Calculated properties

1. monoclinic ZrO2 (space group P21/c, monoclinic), N-on-O substitution neighboring a Ti-on-Zr substitution, most favourable atomic arrangement for each defect charge: DD-r²SCAN (remark: not checked against measurements) minimum eigenvalue of the elastic dipole tensor P(q = +3), electron chemical potential at the VBM (positive for a defect that expands the host) -8.8 eV, elastic dipole tensor, middle principal component, q = +3, E_F at VBM, positive if the defect expands the lattice -0.2 eV, maximum eigenvalue of the elastic dipole tensor P_ij for q = +3 and E_F = E_VBM (positive = expansive) 6.2 eV
2. diamond cubic Si, substitutional Au atom neighboring a substitutional Sb atom, most favourable atomic arrangement for each defect charge: hybrid DFT (HSE06) minimum eigenvalue of the elastic dipole tensor P(q = -1), electron chemical potential at the VBM (positive for a defect that expands the host) 4.0 eV, elastic dipole tensor, middle principal component, q = -1, E_F at VBM, positive if the defect expands the lattice 10.9 eV, maximum eigenvalue of the elastic dipole tensor P_ij for q = -1 and E_F = E_VBM (positive = expansive) 12.5 eV